KFeNiAs2 (P4/nmm)
functional: DFT-r2SCAN
volume: 20.9 Å³ per atom

CsGdO2 (P6_3/mmc)
functional: DFT-r2SCAN
volume: 19.1 Å³ per atom

LiPH3Cl (Pc)
functional: r2SCAN+rVV10
density: 1.39 g/cm³
energy above competing phases: 31 meV/atom
cohesive energy: 2.94 eV/atom

Rb3TaTe4 (P-421c)
functional: DFT-PBE
density: 4.33 g/cm³
energy above competing phases: -62 meV/atom
cohesive energy: 3.31 eV/atom